A surface Ir atom (bonded to 9 Ir, and to Cl of the adsorbate; 1.2 Å below the adsorbate-free surface's top heavy atom) beside intact adsorbed AlCl3 on 0.25 ML O(fcc)/Ir(111)-(2×2) (areal coverage of 0.98 per square nanometer) was studied in r2SCAN+rVV10, where its shortest Ir–Ir bond equals 2.71 Å, its maximum bond distance r<sub>max</sub>(Ir–Ir) equals 2.74 Å and its bond length between surface Ir and adsorbate Cl equals 2.44 Å.